First-principles data

[r2SCAN+rVV10] MgTe2F10 in Ibam: electron effective mass m* = 1.60 mₑ